Calculated properties

the cubic Sc-Cu-Ag compound ScCu4Ag (311) surface [F-43m, cubic] was studied in r²SCAN, where its surface energy γ equals 1.62 J m⁻².
the tetragonal Pd-Au compound Pd4Au (231) surface [I4/m, tetragonal] was studied in r²SCAN, where its surface energy γ equals 1.59 J m⁻².
the monoclinic Zn-Ga-Bi compound Zn2GaBi5 (130) surface [Cm, monoclinic] was studied in r²SCAN+rVV10, where its surface energy γ equals 0.47 J m⁻².
Within r²SCAN+rVV10, the tetragonal magnesium arsenide MgAs4 (110) surface [P41212, tetragonal] (remark: may be polar) is found to have a surface energy γ of 0.84 J m⁻².
Within r²SCAN, the (001) surface of SrSnS3 [Pnma] is found to have a surface energy γ of 0.38 J m⁻².
the rhombohedral Rb-Ga compound RbGa7 (01-15) surface [R-3m, rhombohedral] was studied in r²SCAN, where its surface energy γ equals 0.64 J m⁻².
the tetragonal zirconium vanadium germanide ZrVGe (001) surface [I4/mmm, tetragonal] was studied in r²SCAN, where its surface energy γ equals 1.84 J m⁻².
The (100) surface of CoPt3Si8 [Pm-3m] (no spin) was studied in DFT-LDA, where its surface energy γ equals 1.60 J m⁻².
Within r²SCAN+rVV10, the cubic lanthanum scandium oxide La3ScO (111) surface [Pm-3m, cubic] is found to have a surface energy γ of 1.17 J m⁻².
Within r²SCAN+rVV10, the tetragonal cadmium gallium aluminum telluride CdGaAlTe4 (110) surface [I-4, tetragonal] (remark: may be polar) is found to have a surface energy γ of 0.57 J m⁻².
the hexagonal Hf-Sn compound Hf5Sn3 (0001) surface [P63/mcm, hexagonal] was studied in r²SCAN, where its surface energy γ equals 1.62 J m⁻².
Within GGA-PBEsol, the hexagonal Ba-Al compound BaAl5 (11-22) surface [P6/mmm, hexagonal] is found to have a surface energy γ of 0.93 J m⁻².